Computed values

r2SCAN meta-GGA run on monoclinic GaAlCu₂Co₂As₂ [Pm], +1.2% biaxial strain in the (100) plane finished: mean density of states in a window of roughly ±0.2 eV centred on EF = 0.387 states/eV per atom